At the DFT-r2SCAN level, the recoil ejection of SiHCl2 from the surface of H-terminated Si(110) (one H per surface Si) after addition of 3.2 HCl per nm² (kick along the outward normal to the group SiHCl2 as a whole, which has 1 Si-Si bond to the surface and whose Si lies 1.43 Å below the highest atom, 1.25 nm² cell at 0 K) (remark: Bader's method divides the host's own bonds unreliably) shows a Bader charge on the kicked Si atom before the kick of 1.87 e and an avg. Bader charge (bonded Si neighbors, pre-kick) of 0.70 e.